Calculated properties

| compound | space group | system | functional | remark | energy of substitution [eV] |
|---|---|---|---|---|---|
| PtN2 | Pa-3 | Ta substituting for Pt, 1 in 8 | SCAN | doubtful: it includes the strain energy of another functional's geometry | 0.05 |
| trigonal ordered Hf0.2Ti0.8Te2 | P-3m1, trigonal | Se(Te) (site 5 of 5), 1 in every 30 substituted | PET-OMat-S (machine-learned potential) | doubtful: it includes the strain energy of another functional's geometry | -0.56 |
| monoclinic Al1 Ga3 Se1 Te5 | Cm, monoclinic | S(Se), 1 in every 5 substituted | MACE-MPA-0 (machine-learned potential) | - | 0.03 |
| monoclinic YPd8Ga4 intermetallic | C2/m, monoclinic | In(Ga), 1 in every 8 substituted | r2SCAN+rVV10 | doubtful: it includes the strain energy of another functional's geometry | 0.69 |